DFT results

Formula, Space group, System, Functional, Remark, Surface energy per unit area [J m-2]
AlHg2CuSe4(102) surface, I-4, -, r2SCAN+rVV10, -, 0.47
La2Ba2O5(100) surface, Pbam, -, r2SCAN meta-GGA, -, 0.62
SrPd6Sn4, P-6m2, (11-21) surface, r2SCAN+rVV10, -, 1.25
Cu4NiHo(0001) surface, P-6m2, spin-unpolarized, DFT (PBEsol), -, 1.79
Sc6N5(10-1) surface, C2/m, -, r2SCAN meta-GGA, -, 1.37
Ag2TeI4(11-1) surface, C2/m, -, r2SCAN+rVV10, perhaps lowered by a distortion, 0.14
MgSr2Ge2N2(011) surface, P2_1/m, -, r2SCAN meta-GGA, -, 0.65
YSn2, Cmcm, (010) surface, r2SCAN meta-GGA, -, 0.95
ScYO3(021) surface, Pnma, -, r2SCAN meta-GGA, -, 1.63
BiO2(110) surface, C2/c, -, r2SCAN meta-GGA, may be polar, 1.06
ZrHfO4(11-1) surface, P2_1, -, r2SCAN meta-GGA, -, 1.41
CdSr3O4(010) surface, Cmmm, -, r2SCAN meta-GGA, -, 0.62